Computed values

According to LAK on r2SCAN geometries, a Ga atom (bonded to 4 O; 2.90 Å from the defect) at an O vacancy holding two H (charge 0; as two H on metals; the missing O was bonded to 3 Ga; nearest metals Ga at 1.9 Å, Ga at 2.3 Å, Ga at 2.4 Å, Ga at 2.9 Å and Ga at 3.0 Å) in amorphous In-Ga oxide (In:Ga = 1:2) (remark: such values missed their lab check; a learned potential made the glass) has a ⁷¹Ga QCC (C_Q) of 20.6 MHz. At the r²SCAN level, the complex formed by F replacing O and a vacancy on the Hf sublattice (F(O)–V(Hf)) in tetragonal HfO4Si (I41/amd, No. 141) (charge -1, C1 symmetry, local vibrational mode: the 2nd highest of 3 found about its light atoms, mainly a stretch of Si-O, in a phonon gap) shows a fraction of the mode's kinetic energy localized on the defect's O atom of 0.60, a mode KE fraction on one Si (1.71 Å from defect O) of 0.26, a fraction of the mode's kinetic energy on one O atom 1.49 Å from the defect O atom of 0.06 and a polar angle θ of the displacement relative to c (defect O) of 56 deg. At the LDA level, polar o-HfO2 co-doped on the cation sublattice with Sc (6.25%) and P (6.25%) (relaxed lattice parameters and positions (zero stress), one Hf28Sc2P2O64 SQS, no configurational averaging) (remark: not checked against measurements) shows a one third of the trace of the optical dielectric tensor of 5.03. At the r²SCAN level, tetragonal (P42/nmc) Hf0.5Zr0.5O2 co-doped with 6.25 at.% La and 6.25 at.% P (cation basis) (relaxed lattice parameters and positions (zero stress), one Hf14Zr14La2P2O64 SQS, no configurational averaging) (remark: the same calculation in r2SCAN+rVV10 missed its lab check; the polar phase is strongly distorted; a more distorted form of the stress-free polar phase is lower; the tetragonal cell is distorted, and is tetragonal only on average) shows a total energy relative to the ferroelectric orthorhombic phase (Pca21) of -123.8 meV per formula unit. According to ωB97M-V/C-PCM//B3LYP-D4 with no outer waters, the aqueous equilibrium [Ba(H2O)9]²⁺ + NO3⁻ ⇌ [Ba(NO3)(H2O)8]⁺ + H2O (ligand, in any protonation state: nitrate) (remark: the same calculation in ωB97M-V/SMD missed its lab check) has a log10 K_assoc at T = 25 °C of 1.0. At the HSE06+D3(BJ) level, V_S+H near the h-BN/1L-MoS2 interface (1.5 Å from interface 1, on the MoS2 monolayer side) (remark: one site in one model; one charge is only metastable; includes a wider rearrangement of the stack; this method missed its lab check) shows an energy separation from the monolayer MoS2 VBM up to the (-1/-2) transition level of 2.60 eV. At the r²SCAN level, the H-N interstitial pair in hexagonal Ru (P63/mmc, No. 194) (96-site supercell, H–N distance 4.72 Å, no shared host neighbors, H coordinated by 6 Ru and N by 6 Ru) (remark: not checked against measurements) shows a binding energy E_b (positive values indicate an attractive interaction) of -0.029 eV. According to r2SCAN on HSE06 geometries, La on Hf's site next to Nb on Hf's site in monoclinic HfO2 (P21/c) (charge +2, spin 1, about C1 symmetry, nucleus: La with 7 O at 2.31 to 2.43 Å, part of the defect, 4.3 Å from the atom with the most spin) has an integrated spin magnetization in the atom's Voronoi volume of 0.029 electrons. At the GGA-PBEsol level, Al diffusion along the Σ3(112)[1-10] symmetric tilt GB in fcc Rh (remark: the same calculation in r2SCAN missed its lab check) shows a segregation energy relative to the most stable site in bulk Rh (negative = favourable) of -0.11 eV. According to r2SCAN with a full core hole, the O atom (of those within 4 Å) whose 1s level changes most at an O vacancy (charge +2) in amorphous multicomponent oxide with In, Ga and Zn cations in a mole ratio of 4:2:3 (remark: such values missed their lab check; a learned potential made the glass; some sites aren't minima in HSE06; some sites include a lasting rearrangement of the glass) has a centroid of the O K-edge X-ray absorption spectrum between 528 and 548 eV, broadened by 1 eV, aligned to the experimental peak of ZnO and averaged over the 3 sites where O is coordinated by 3 In of 538.10 eV, a centroid of the O K-edge X-ray absorption spectrum from 528 to 548 eV, broadened by 1 eV, aligned to the experimental peak of ZnO and averaged over the 3 O sites coordinated by 3 In and 1 Zn of 538.14 eV, an O K-edge XANES onset energy shift with respect to the same atom in the defect-free host, 24-site average of -0.05 eV, a shift in the O K-edge onset energy relative to the same atom in the defect-free structure, lowest value among 24 sites of -1.61 eV, a change in onset energy of an atom's O K-edge absorption on introducing the defect, highest of 24 sites of 0.98 eV and a 1σ(ΔE_onset) for O K-edge absorption over 24 sites of 0.64 eV. At the HSE06-D3(BJ)//r2SCAN+rVV10 level, the etch step (*Si)SiH3 + *Ge-H → *Si-*Ge + SiH4(g) (SiH4 leaving, with a neighbour's H; once the site has reacted with 2 H2) on Si0.5Ge0.5(100)-(2×1), with one H on each dimer atom (at the Si that starts bonded to H at 1.48, H at 1.49, H at 1.49 and Si at 2.35 Å, whose 2.35 Å bond breaks, 1.22 nm² cell) (remark: not checked against measurements; one random arrangement of the alloy; the atom is taken from another neighbour than the equation's) shows a reaction energy (to the separated products, at the best site found) of 1.64 eV. At the LAK + Landauer transport level, Mg at the Σ7 (321)[-111] symmetric tilt grain boundary in fcc Cu (substituting for Cu, 4.18 solute atoms per nm²) (remark: the same calculation in r2SCAN missed its lab check on pure metals' clean boundaries; the solute changed the boundary's structure; may not be converged) shows an excess specific resistance relative to the clean boundary of -0.008 fΩ m², a Sharvin-corrected specific resistance of 0.154 fΩ m², a mean electron reflectivity of 15.0 % and a Landauer conductance per unit area of 0.9718 ×10¹⁵ S/m². At the transition-state theory on RPBE with r2SCAN+rVV10's prefactor level, a single Co adatom on Mo(110) with Ge in a quarter of its top layer (remark: not checked against measurements; the added element's arrangement is assumed) shows a per-path rate constant for hopping in the lowest-barrier direction at 25 °C of 510 s⁻¹, a per-path rate constant for hopping in the lowest-barrier direction at 100 °C of 46000 s⁻¹, a per-path rate constant for hopping in the lowest-barrier direction at 250 °C of 7.8e+06 s⁻¹ and a per-path rate constant for hopping in the lowest-barrier direction at 400 °C of 1.3e+08 s⁻¹. According to GGA-PBEsol, wurtzite ZnO doped with 8.33% Cd on the cation sites ((0001) film, equibiaxial strain +2%, one SQS realization (Zn44Cd4O48), single polarization domain) (remark: not checked against measurements; the gap is narrow, which makes responses unsure) has an e33 of 1.58 C/m², an e31 of -0.47 C/m², an e15 of -0.43 C/m² and a piezoelectric modulus e31,f of a laterally clamped film of -1.41 C/m². At the transition-state theory on rev-vdW-DF2//r2SCAN+rVV10 level, the reaction O-BMe2* + O3 → O-BMe(OOOMe)* (oxidant's insertion; following O-H* + BMe3 → O-BMe2* + CH4; the grafted B is bonded to one O of the surface) on SiO2(101) surface (α-cristobalite) bearing 4.9 OH/nm² as single silanols (cell cross-section 1.63 nm² parallel to the surface) (remark: not checked against measurements; a barrierless path may exist; a lower path may exist; one determinant describes ozone poorly; other bonds change too) shows a decadic logarithm of the rate per available site in 1/s, from the gas phase over the barrier, at 1 Torr and 100 °C of 2.2, a decadic logarithm of the rate per available site in 1/s, from the gas phase over the barrier, at 1 Torr and 200 °C of 2.1, a decadic logarithm of the rate per available site in 1/s, from the gas phase over the barrier, at 1 Torr and 300 °C of 2.1, a decadic logarithm of the rate per available site in 1/s, from the gas phase over the barrier, at 1 Torr and 400 °C of 2.1, a log10 of the rate constant in s⁻¹ from the adsorbed state at 100 °C of 9.2 and a log10 of the rate constant in s⁻¹ from the adsorbed state at 200 °C of 9.6. According to r2SCAN with HSE06 band edges, interstitial Au (Au(i)) in monoclinic ordered Sc0.125Al0.875N (Cm, No. 8) (alloy with ordered site occupancies) (remark: a lower state may be missing; spin-orbit coupling matters here, and is left out; less sure for a partly filled d or f shell; a charge may not be stable; an unsure finite-size correction; the carriers may be the host's own; the host's gap may be too narrow) has a (3+/+) charge transition level above the VBM of 0.17 eV and a (3+/+) charge transition level below the CBM of 5.17 eV.